First-principles data

| formula | symmetry | method | calculated Eg [eV] |
|---|---|---|---|
| TaCo | Pnma | HISS | 0.00 |
| Nb2MoSe4Te2 | P3m1 | TM | 0.00 |